{"formula": "CdSiAs2", "sg": "C222, No. 21", "xc": "r2SCAN meta-GGA", "net magnetization [Bohr magnetons per atom]": 0.0}
{"formula": "Ti3Mn3GeAs2", "sg": "P-62m, No. 189", "xc": "r2SCAN meta-GGA", "net magnetization [Bohr magnetons per atom]": 0.9}
{"formula": "CsHg2AlTe4", "sg": "I-42d, No. 122", "xc": "DFT (PBE)", "net magnetization [Bohr magnetons per atom]": 0.0}
{"formula": "Ra4SrUO8", "sg": "C2/m, No. 12", "xc": "r2SCAN meta-GGA", "net magnetization [Bohr magnetons per atom]": 0.0}
{"formula": "Ac3Fe2Mo2O13", "sg": "I4/mmm, No. 139", "xc": "r2SCAN+U", "net magnetization [Bohr magnetons per atom]": 0.1}
{"formula": "RbCuSe", "sg": "P63/mmc", "xc": "optB86b-vdW", "net magnetization [Bohr magnetons per atom]": 0.0}
{"formula": "CeMgF6", "sg": "P42/m", "xc": "r2SCAN+U", "net magnetization [Bohr magnetons per atom]": 0.0}
{"formula": "LaBeB", "sg": "P63/mmc, No. 194", "xc": "r2SCAN meta-GGA", "net magnetization [Bohr magnetons per atom]": 0.0}
{"formula": "Ni3Sc2O6", "sg": "C2/m, No. 12", "xc": "r2SCAN+U", "net magnetization [Bohr magnetons per atom]": 0.0}
{"formula": "LiScIn2Cl6", "sg": "Fm-3m, No. 225", "xc": "r2SCAN+rVV10", "net magnetization [Bohr magnetons per atom]": 0.0}
{"formula": "L10 CuAu", "sg": "P4/mmm", "xc": "DFT (PBE)", "net magnetization [Bohr magnetons per atom]": 0.0}
{"formula": "K2GeSe3", "sg": "P-1, No. 2", "xc": "r2SCAN+rVV10", "net magnetization [Bohr magnetons per atom]": 0.0}
{"formula": "LiAgGa2S4", "sg": "I-4, No. 82", "xc": "HSEsol", "net magnetization [Bohr magnetons per atom]": 0.0}
{"formula": "CsTaSe3", "sg": "P63/mmc", "xc": "r2SCAN+rVV10", "net magnetization [Bohr magnetons per atom]": 0.0}
{"formula": "HgF2", "sg": "P63mc", "xc": "DFT (PBE)", "net magnetization [Bohr magnetons per atom]": 0.0}
{"formula": "Sc2NbC2", "sg": "P-3m1", "xc": "r2SCAN meta-GGA", "net magnetization [Bohr magnetons per atom]": 0.0}
{"formula": "TlAgCd2Se4", "sg": "Pmn21, No. 31", "xc": "r2SCAN+rVV10", "net magnetization [Bohr magnetons per atom]": 0.0}
{"formula": "Eu2IBrF2", "sg": "Pmma, No. 51", "xc": "r2SCAN+rVV10", "net magnetization [Bohr magnetons per atom]": 2.3}
{"formula": "Ba2HfSe4", "sg": "I4/mmm", "xc": "r2SCAN meta-GGA", "net magnetization [Bohr magnetons per atom]": 0.0}
{"formula": "SrCuAl2", "sg": "Cmcm", "xc": "r2SCAN meta-GGA", "net magnetization [Bohr magnetons per atom]": 0.0}
{"formula": "BaAlBO4", "sg": "P3c1, No. 158", "xc": "r2SCAN meta-GGA", "net magnetization [Bohr magnetons per atom]": 0.0}
{"formula": "SiP2", "sg": "Cmm2, No. 35", "xc": "r2SCAN+rVV10", "net magnetization [Bohr magnetons per atom]": 0.0}
{"formula": "K3HgCl3", "sg": "Pm-3m, No. 221", "xc": "r2SCAN+rVV10", "net magnetization [Bohr magnetons per atom]": 0.0}
{"formula": "Cs3NiO2", "sg": "Pnnm, No. 58", "xc": "r2SCAN+rVV10", "remark": "the magnetic order is undecided", "net magnetization [Bohr magnetons per atom]": 0.0}
{"formula": "MnMo2O7", "sg": "R-3, No. 148", "xc": "r2SCAN meta-GGA", "net magnetization [Bohr magnetons per atom]": 0.0}
{"formula": "Zr2WB3", "sg": "Cmcm", "xc": "DFT (PBE)", "net magnetization [Bohr magnetons per atom]": 0.0}
{"formula": "Mn2WO6", "sg": "P-31c, No. 163", "xc": "r2SCAN+rVV10", "net magnetization [Bohr magnetons per atom]": 0.2}
{"formula": "YMgAl", "sg": "P-62m, No. 189", "xc": "DFT (PBE)", "net magnetization [Bohr magnetons per atom]": 0.0}
{"formula": "HfTaCo", "sg": "F-43m, No. 216", "xc": "r2SCAN meta-GGA", "net magnetization [Bohr magnetons per atom]": 0.0}
{"formula": "SrMgVN3", "sg": "P21/c", "xc": "r2SCAN meta-GGA", "net magnetization [Bohr magnetons per atom]": 0.0}
{"formula": "CaPb2F6", "sg": "P-62m, No. 189", "xc": "HSE06 hybrid DFT", "net magnetization [Bohr magnetons per atom]": 0.0}
{"formula": "Rh3TeBr7", "sg": "P3m1, No. 156", "xc": "r2SCAN+rVV10", "net magnetization [Bohr magnetons per atom]": 0.0}